Calculated properties

At the DFT (r2SCAN) level, Mo diffusion by exchange with a vacancy in HfC (Fm-3m) (substituting for Hf, as a complex with a vacant Hf site) shows a Bader charge of Mo (at the transition state) of 1.45 e, a magnetic moment of Mo (at the transition state) of 0 μB, a relaxation volume (at the transition state) of 5.6 Å³ and a shortest Mo-C distance (at the transition state) of 1.92 Å.
At the TASK level, vacant N site near the boundary between non-crystalline Al2O3 and non-crystalline Si3N4 (1.2 Å from interface 2 in a-Si3N4, coordinated by 3 Si) (remark: one site in one model; the defect moves or rebonds away from this site; the same calculation in HSE06 missed its lab check) shows an effective correlation energy U (charge 0) of -0.33 eV.
According to rev-vdW-DF2//r²SCAN+rVV10, the etch step *TiCl + HF(g) → *TiCl-F + H (on 1 O) (HF splitting its H-F bond) on chlorinated rutile TiO2(110), with 2.6 terminal Cl and 2.6 bridging Cl per nm² (1.15 nm² cell) (remark: not checked against measurements; includes the strain of a crowded layer; other bonds change too; sensitive to the slab's thickness; the product isn't quite the equation's) has a reaction energy (from the separated reactants to the product) of -1.06 eV.
According to DFT (r2SCAN), O vacancy with added S near the amorphous HfO2/amorphous InGaZnO4 interface (in the amorphous HfO2, 5.7 Å away from interface 1) (remark: one site in one model; a lower structure may be missing; the defect moves or rebonds away from this site; includes a wider rearrangement of the stack; its depth differs with its charge; not checked against measurements) has a binding energy (positive if bound) relative to a free S atom (charge +2 before and after) of 2.42 eV.
According to r²SCAN ΔSCF on r²SCAN+rVV10 geometries, a C atom (in C2H6In; bonded to 3 H and In; one of 2 alike) of the adsorbed product of the step N-H* + InMe3 → N-InMe2* + CH4 on TiN(111) slab capped by a complete layer of NH in place of the next N plane (adsorption density 1.08 nm⁻²) (remark: not checked against measurements; an idealized termination; the product may have lower forms) has an initial-state part of the C 1s shift (relative to C bonded to 3 H and In in gaseous InMe3, after adding the adsorbate-free surface's work function) of -0.72 eV.
According to DFT (r2SCAN), a freestanding 1.36-nm-diameter nanowire oriented along the [010] direction of TiSi (Pnma) (36 atoms per unit cell, composition Ti18Si18, T = 300 K, transport along the wire axis, projected onto atomic spheres) (remark: magnetic here, unlike the bulk, perhaps spuriously; functionals differ widely on its moments; another spin state competes) has a share of the ballistic conductance (on the undercoordinated atoms) of 66.0 %.
According to DFT (r2SCAN), the F-vacancy pair (F_C–V_C) in 4H-SiC (C_k–C_k site pair, M(q = +3) = 0 μ_B, M(q = +2) = 1 μ_B, with the q = +3 state metastable) (remark: such energies were too low in their lab check) has a vertical emission energy if radiative (electron capture at charge +3) of 1.56 eV, a vertical photoionization energy (electron release from charge +2) of 2.59 eV and a vertical photoionization energy (hole release from charge +3) of 1.05 eV.
At the r²SCAN with HSE06 band edges level, Co on Ga's site in luzonite Ga3AlAs4 (P-43m) (an ordered alloy) (remark: not converged with the cell's size; less sure for a partly filled d or f shell; this method missed its lab check) shows a transition level above valence band (0/-1) of 0.11 eV and a transition level below conduction band (0/-1) of 1.56 eV.
According to r²SCAN+rVV10, Co(0001)-supported Mg4 cluster (most stable structure located, not reacted with the substrate) (remark: this method missed its lab check; a larger cell may hold a lower, longer shape; the program warned about an electronic state) has an energy to detach one atom as an isolated adatom of -0.12 eV.
According to harmonic transition-state theory on rev-vdW-DF2, the reaction Rh(C2H4)2(acac)* → Rh(CH3C(O)CHC(CH2)O)(C2H4)2* + H* on Rh(111) precovered with 5.7 NH per nm² (1.57 nm² cell, acac: acetylacetonate) (remark: this method missed its lab check on clean surfaces' barriers; the barrier may be far too high, as the path may not begin at the reactant's lowest pose; may be too fast, as any rise to the separated fragments isn't counted) has a log10 of the forward rate constant in s⁻¹ (200 °C) of 0.5, a log10 of the forward rate constant in s⁻¹ (300 °C) of 2.3 and a log10 of the forward rate constant in s⁻¹ (400 °C) of 3.5.
At the LAK on r²SCAN geometries level, an O atom (bonded to 4 In at 2.09 to 2.32 Å) in amorphous indium gallium oxide with an atomic In:Ga ratio of 2:1 (quenched sample no. 5, free of defects) (remark: such values missed their lab check; a learned potential made the glass; the sign means little, as η is near 1) shows a quadrupole coupling C_Q of ¹⁷O of -1.42 MHz.
At the LAK on r²SCAN geometries level, tellurium-doped P6₃mc InN with 1.39% substitution on the nitrogen sublattice (4.5×10²⁰ dopant atoms/cm³) (neutral dopants arranged periodically, fixed undoped r2SCAN cell, without spin-orbit interaction) (remark: the same calculation in HSE06 missed its lab check) shows a calculated change in the band gap (undoped host with as many electrons in jellium) of -0.009 eV, a rise of the absorption edge (undoped host with as many electrons in jellium) of 1.274 eV, an optical effective mass (undoped host with as many electrons in jellium) of 0.325 m_e and a unscreened plasma energy (undoped host with as many electrons in jellium) of 1.37 eV.
According to r²SCAN+rVV10, the band of the C-C stretch of CH2 bonded to C and Ir (one mode per cell) at the reacting site after the step Ru(EtCp)2 → C14H17Ru* + H* (Ru(EtCp)2 dissociates at a C-H bond of an ethyl's CH3) on bare Ir(111) surface (supercell cross-section 1.0 nm²) (remark: the product may have lower forms) has a mean length of the stretching bonds of 1.527 Å, a Cartesian force constant between the bond's two atoms (along the bond) of 15.8 eV/Å² and a share of the named motion in the band of 46 %.
At the LAK on r²SCAN geometries level, a Ga atom (neighbours O at 1.81, 1.82, 1.83 and 2.00 Å; nearest metal In at 2.96 Å; 2.51 Å from the defect) at interstitial H (charge +1; as a hydroxyl; nearest metals Zn at 2.3 Å, Ga at 2.5 Å, Ga at 2.6 Å, In at 2.6 Å and In at 2.9 Å) in amorphous In-Ga-Zn oxide (In:Ga:Zn = 2:1:3) (remark: such values missed their lab check; a learned potential made the glass) shows a quadrupole coupling C_Q of ⁷¹Ga of 27.4 MHz and a field-gradient asymmetry η of 0.26.
At the hybrid DFT (HSE06) level, near-interfacial oxygen vacancy in the SiO2/Si(001) system (5.9 Å into the amorphous SiO2 from interface 1, total charge 0, reaction: Si-Si + a free H atom → Si• + H-Si, or a bridge of H) (remark: one path at one site in one model; an end point may not be fully relaxed; may include a change elsewhere in the stack; not checked against measurements) shows an energy of the final state relative to the neutral site alone and a free H atom of -0.73 eV.
At the optB88-vdW//rev-vdW-DF2 level, SiH2 adsorbed on Si-terminated Mo3Si(110) precovered with 14.8 Si per nm² (1.35 nm² cell) (remark: the same calculation in rev-vdW-DF2 missed its lab check on clean surfaces; the surface itself rearranges; an adsorbed state may be short-lived; the layer has a lower arrangement that the search missed) shows a formation energy (against SiH4(g) and H2(g)) of -0.91 eV and a change in adsorption energy from the clean surface (positive if weaker) of -0.05 eV.
At the PBEsol on r²SCAN geometries level, an extra Y atom in amorphous Hf41Si11N48 (relaxed from the largest voids, mean over sites) (remark: the same calculation in r2SCAN missed its lab check; a learned potential made the glass; some hops end in hardly any well; single hops understate the barrier to diffusion) shows a barrier of the easiest single hop of 1.28 eV and a solution energy at the easiest hop's saddle (against bulk Y) of 0.69 eV.
According to HSE06 on r²SCAN+rVV10 geometries, an antiparallel bilayer of CdI2-type ZnBr2 on GaSe in AbbA CbA stacking (sites lettered from the bottom, anions in capitals, strained to a common lattice) (remark: not checked against measurements) has a calculated band gap of 2.91 eV.
At the ωB97M-V//r²SCAN+rVV10 level, the reaction Al(acac)3* → Al vacancy + Al(acac)3(g) at a top Al atom (originally bonded to 6 F) on α-AlF3(01-12) at its sixfold site (1.92 nm² cell) (remark: not checked against measurements; a state may be metastable; crowded by its periodic images) shows a desorption energy of the etch product of 4.98 eV.
According to HSE06 on r²SCAN geometries, an O atom (bonded to 2 In and 1 Ga; 3.65 Å from the defect) at an O vacancy (charge +2; the missing O was bonded to 3 In; nearest metals In at 2.5 Å, In at 2.6 Å, In at 2.9 Å, Ga at 3.1 Å and In at 3.2 Å) in amorphous indium gallium oxide with an atomic In:Ga ratio of 3:1 (remark: such values missed their lab check; a learned potential made the glass; includes a lasting rearrangement of the glass) has a quadrupole coupling C_Q of ¹⁷O of -3.01 MHz.
According to r²SCAN on r²SCAN+rVV10 geometries, a surface O atom (bonded to 2 H and 2 La; donating 2 H bonds to O; 0.3 Å above the adsorbate-free surface's top heavy atom) beside reacted HCl (split into Cl (on La) and H (on O)) on hydroxyl-covered hexagonal La2O3(0001) bearing 10.0 OH groups per square nanometer (adsorption density 0.83 nm⁻²) (remark: one of several forms of this termination; the surface is metastable, as it has a lower form; other products may be lower; a little less sure, as it converged slowly) has a Bader charge of O (with the core hole, counting its charge) of -0.86 e.
At the PBE0-D3(BJ)/SMD//B3LYP-D4 level, Si–N bond scission by aqueous HF/H3PO4 in the SiN_x model cluster Si(NHSiH3)(NH2)2-NHSiH3 (with 3 extra water molecules treated explicitly, 1 mol L⁻¹ preassembled etchant, via an associative pathway) (remark: this method missed its lab check) shows a Gibbs energy of the third intermediate relative to the separated reactants (adduct, 25 °C) of -84.3 kJ/mol, a Gibbs energy of the fourth transition state relative to the separated reactants (Si-N breaks, 25 °C) of -61.4 kJ/mol and a Gibbs energy of the product complex relative to the separated reactants (25 °C) of -107.2 kJ/mol.
According to DD-PBE0 on HSE06 geometries, the vanadium interstitial in diamond-cubic Ge (at the measured lattice, charge +1, spin 2, about Td symmetry, nucleus: Ge with 4 Ge at 2.44 to 2.45 Å, 6.19 Å from the atom with the most spin, mean of 12 alike) (remark: a mean over unlike nuclei or directions) has a net spin on the atom (in its Voronoi cell) of 0.005 electrons.
According to PBEsol ΔSCF on r²SCAN+rVV10 geometries, a surface O atom (bonded to 3 Mo, and to Ti of the adsorbate; 0.1 Å above the adsorbate-free surface's top heavy atom; one of 2 alike) beside intact adsorbed Ti(NMe2)4 on (110) surface of molybdenum with a 2×1 superstructure of oxygen in threefold hollows at half-monolayer coverage (adsorption density 0.89 nm⁻²) (remark: its lab check passed, but had no case like this; at best metastable, as a reacted form is lower) has a core-level O 1s binding energy (from the Fermi level, calibrated to one measured line) of 530.65 eV.
At the HSE06-D3(BJ)//r²SCAN+rVV10 level, the reaction O-H* + SiCl4 → O-SiCl3* + HCl (first ligand exchange) on hydroxylated β-Ga2O3(010) with 5.8 terminal OH nm⁻² plus 5.8 bridging OH nm⁻² (slab area 1.37 nm² per cell) shows a calculated gap of the thin slab with its surface states (before the step) of 4.62 eV, a highest occupied level of the slab (before the step, relative to vacuum) of -7.79 eV, a lowest unoccupied level of the slab (before the step, relative to vacuum) of -3.17 eV, a calculated gap of the thin slab with its surface states (after the step, with any gaseous product gone) of 4.65 eV, a highest occupied level of the slab (after the step, with any gaseous product gone, relative to vacuum) of -8.34 eV and a lowest unoccupied level of the slab (after the step, with any gaseous product gone, relative to vacuum) of -3.69 eV.
At the r²SCAN+rVV10 level, the etch step (*O)2SiF2 + HF(g) → (*O)SiF3 + *OH (HF breaking the Si-O back bond, with a neighbouring group of the surface as the proton's relay; once the site has reacted with 1 HF) on a-SiO2 with a free-OH surface coverage of 1.4 groups/nm² (central Si with r(Si–F) = 1.58, 1.58 Å and r(Si–O) = 1.59, 1.61 Å before reaction, scissile bond 1.61 Å, A_cell = 1.45 nm²) (remark: this method missed its lab check on barriers; a higher saddle may lie on the way; one patch of a glass that a learned potential made; one site of one small amorphous model; other bonds change too; the surface is metastable, as it has a lower form) shows an activation barrier (from the adsorbed state) of 1.17 eV, a transition-state energy (relative to the separated reactants) of 0.61 eV, a reverse barrier of 1.50 eV and an overall barrier (largest rise from any state to a later one) of 1.17 eV.
At the r²SCAN-D4//ωB97X-D3(BJ) level, the gas-phase ligand exchange WOF4 + BCl3 → WOClF3 + BCl2F (remark: not checked against measurements) shows a reaction enthalpy at 298 K of -34.4 kJ/mol.
At the r²SCAN on HSE06 geometries level, Nb on Hf's site next to Sr on Hf's site in monoclinic HfO2 (P21/c) (charge 0, spin 1/2, about C1 symmetry, nucleus: Nb with 7 O at 1.83 to 2.27 Å, part of the defect, 3.87 Å from the atom with the most spin) (remark: not checked against measurements; this charge is never the stable one) shows a quadrupole coupling eQVzz/h of ⁹³Nb of 83.9 MHz.
According to rev-vdW-DF2 on r²SCAN+rVV10 geometries, one Ne atom in amorphous InGaZnO4 (at one cell's lowest site, centred 1.12 Å from the nearest atom of the undisturbed glass, closest contact Ne to O 2.58 Å) (remark: not checked against measurements; a learned potential made the glass; bonds of the glass change) has a solution energy (from the free gas, negative if bound) of 0.76 eV.
According to ωB97M-V//ωB97X-D3(BJ), gaseous SbCl2(OMe2) (name: dichloro(dimethyl ether)antimony) (remark: not checked against measurements; a ground state's spin is unsure) has an adiabatic electron affinity (the anion is in loosely held pieces) of 1.85 eV.
At the optB88-vdW on rev-vdW-DF2 geometries level, an ordered monolayer of the carboxylic acid C5H10O2 (R-COOH → RCOO* + ½ H2, R = butyl) on bare Nb(110) (remark: this kind of calculation missed its lab check; at one density or more, a carboxylate has bent over, and binds through its carbon too) shows a packing density with the lowest energy per molecule (out of 3.72, 4.34 and 5.21) of 3.72 molecules/nm².
According to HSE06 on r²SCAN geometries, an O atom (bonded to 1 In, 2 Ga and 1 Zn; 2.54 Å from the defect) at interstitial H (charge -1; as H on metal; nearest metals Ga at 1.6 Å, Ga at 1.6 Å, Ga at 2.5 Å, Ga at 3.1 Å and Ga at 3.3 Å) in amorphous In-Ga-Zn oxide (In:Ga:Zn = 1:4:1) (remark: such values missed their lab check; a learned potential made the glass; usually not the lowest form at this charge; includes a lasting rearrangement of the glass) has a quadrupole coupling C_Q of ¹⁷O of -2.75 MHz.